{"formula": "Ti2GaN", "sg": "R-3m", "xc": "PET-OMAD-S (machine-learned potential)", "remark": "without LO-TO splitting", "highest optical phonon frequency at Γ [cm^-1]": 615}
{"formula": "Cd6Te4SSe", "sg": "Cm", "xc": "PBEsol", "mean atomic volume [Å³ per atom]": 31}